Computed values

bare alpha-Al2O3 (0001), surface Al atom (bonded to 6 O; 0.7 Å below the adsorbate-free surface's top heavy atom) beside reacted GeCl4 (split into Cl3Ge (on Al and O) and Cl (on Al)), adsorbate coverage of 0.73 per nm²; PBEsol ΔSCF on r2SCAN+rVV10 geometries (remark: its lab check passed, but had no case like this; other products may be lower); EB(Al 2p3/2) − EB(substrate Al 2p3/2): 0.07 eV